Formula, Space group, Theory, ρλ product along the least favorable axis [×10⁻¹⁶ Ω m²]
Mg₃InGa₃, C2/m, r2SCAN meta-GGA, 24.4